Calculated properties

## CsCl-type TlI (Pm-3m, #221)
r²SCAN results
r2SCAN gap without the coupling: 1.93 eV
measured: TlI (Cmcm): band gap 2.8 eV

## BiZnInS4 (Imma, #74)
r²SCAN results
r2SCAN gap without the coupling: 0.82 eV

## CdBrCl2 (P-1)
r²SCAN results
r2SCAN gap without the coupling: 1.69 eV

## Zr2OS3 (C2/m, #12)
r²SCAN results
r2SCAN gap without the coupling: 1.40 eV

## NaAcPo2 (R-3m)
r²SCAN results
r2SCAN gap without the coupling: 1.72 eV

## ThNbN3 (Cmcm, #63)
r²SCAN results
r2SCAN gap without the coupling: 1.36 eV

## Tl3TaS4 (I-43m)
r²SCAN results
r2SCAN gap without the coupling: 2.85 eV
measured: band gap 2.6 eV

## K5AuO2Se (P4/mmm)
r²SCAN results
r2SCAN gap without the coupling: 1.65 eV

## RuMo2Te4 (P1, #1)
r²SCAN results
r2SCAN gap without the coupling: 0.27 eV

## C11H16BrClNOPt (P-1, #2)
r²SCAN results
r2SCAN gap without the coupling: 2.60 eV

## NH4VO2(SO4)·3H2O (P21)
r²SCAN results
r2SCAN gap without the coupling: 3.30 eV

## Ca2PbBr6 (C2/m, #12)
r²SCAN results
r2SCAN gap without the coupling: 3.85 eV

## BaAl4S7 (Pmn2_1, #31)
r²SCAN results
r2SCAN gap without the coupling: 3.59 eV

## KNaThF6 (P-3, #147)
r²SCAN results
r2SCAN gap without the coupling: 7.45 eV

## ZrBr2Cl2 (P2/c)
r²SCAN results
r2SCAN gap without the coupling: 3.30 eV

## CsNaLaF5 (C2/c)
r²SCAN results
r2SCAN gap without the coupling: 6.80 eV